First-principles data

crystal	space group	case	method	remark	result
Ca₄Al₂Si₂O₁₁	C2, No. 5	-	r2SCAN+rVV10	-	volume per atom 11 Å3/atom
Fe₄AlGe (iron aluminum germanide)	C2/m, No. 12	-	phonons alone in PBEsol, with the spins held in order, at 300 K	-	phonon-limited electron mean free path at 300 K 12.0 nm; phonon contribution to the electrical resistivity at 300 K 11.10 μΩ·cm
wurtz-stannite Cu₂MgSiS₄	-	-	r2SCAN's bands fitted to HSE06's (with spin-orbit coupling)	-	band gap used in the calculation (HSE06 with spin-orbit coupling) 3.11 eV
Lu₂ZrO₅ (lutetium zirconium oxide)	Cmcm, No. 63	-	Boltzmann equation in r2SCAN	-	Wigner coherence term as a fraction of the total lattice thermal conductivity at 300 K (r2SCAN, Boltzmann transport) 2.36 %; κ_L anisotropy (max/min) at 300 K from the r²SCAN phonon BTE 1.60; r2SCAN phonon thermal conductivity κ_ph in the direction of poorest heat conduction at 300 K 8.70 W/m·K; mean phonon Γ/ω at 300 K (r2SCAN BTE) 1.69 %; κ_l,avg (300 K, phonon BTE, r2SCAN) 11.79 W/m·K
HfTaRe₂ intermetallic	Fm3̄m, No. 225	(110) face	r²SCAN	-	work function φ 4.6 eV
CaCu2SiSe4	I-42m	(001) surface	r²SCAN	may be polar	surface energy σ 0.9 J m-2
monoclinic LaNbO₄	-	-	r²SCAN	-	magnetic moment per atom 0.0 μB per atom
BaSi₆ON₈	Imm2, No. 44	-	r²SCAN	-	compression modulus 180 GPa
Rh3Pd2	R-3m	-	r2SCAN+rVV10	-	plasma frequency for light polarized along a 7.50 eV; b-axis plasma frequency 7.50 eV; intraband plasma frequency for c-axis polarisation 5.81 eV; plasma frequency maximized over polarization directions 7.50 eV
Na₃GaS₃ (sodium gallium sulfide)	P2₁/c, No. 14	-	r2SCAN, of the electrons alone, at long wavelengths	-	birefringence δ 0.035; refractive index (RI) 1.914
Mg₂ZnSe₂S	Cc, No. 9	-	r²SCAN	-	volume per atom 24 Å3/atom
Ge(OH)Br	P1̄, No. 2	-	an optimally tuned hybrid (PBE-based, with a spin-orbit correction)	-	calculated energy difference ΔE_g between the smallest direct and fundamental band gaps using the optimally tuned (OT) hybrid 0.09 eV
La2O	R-3m	-	rev-vdW-DF2	-	ρ 6.47 g/cm^3; energy relative to competing phases 206 meV/atom; total DOS at the Fermi energy 1.22 per eV per atom
CuCd₂AlTe₄ (copper cadmium aluminum telluride)	I4̄2m, No. 121	-	HSE06+D3	-	formation energy -0.4 eV/atom
Cd₃V₂O₈ (cadmium vanadium oxide)	C2/m, No. 12	-	HSE06	-	largest principal value of the lattice thermal conductivity tensor at 300 K (HSE06, phonon BTE) 2.92 W/m·K
Y12Ni6In	Im-3	(321) surface	r²SCAN	-	surface energy σ 1.2 J m-2